DFT results

Cu₂ZnSiTe₃S in P1 by r2SCAN+rVV10 with the gap of HSE06, with independent particles -> 365 nm k value of the film 1.13, film refractive index at 365 nm 3.61
Na2Bi4O7 in P-1 by r2SCAN+rVV10 with the gap of HSE06, with independent particles -> 633 nm k value of the film 0.00, film refractive index at 633 nm 2.22